Simulation summary

According to DFT-r2SCAN, MnPd5Zn6 (Immm) has a mean atomic volume of 14 A^3/atom.